{"compound": "Cs3PdF5", "space_group": "P4/mbm, #127", "method": "GGA-PBEsol", "remark": "doubtful: it includes the strain energy of another functional's geometry", "ΔEf [eV per atom]": -2.26}
{"compound": "Cu2HgSiSe4", "space_group": "I-4", "method": "GGA-PBEsol", "remark": "doubtful: it includes the strain energy of another functional's geometry", "ΔEf [eV per atom]": -0.26}